First-principles data

Compound  Space group  Method  Result
cubic AgHg4  Im-3m  DFT (r2SCAN)  density 11.05 g/cm³; cohesive energy 0.88 eV/atom; states at Fermi level 0.29 per eV per atom
orthorhombic Ba2Ge3Te  Cmcm  r²SCAN+rVV10  highest plasma frequency 6.89 eV; ratio of the highest to the middle plasma frequency 3.5
tetragonal Ca2RhH5  P4/mmm  DFT (r2SCAN)  volume 12 Å³/atom
Sr4Zr3(CN2)10  Pc  hybrid DFT (HSE06)  calculated band gap 3.4 eV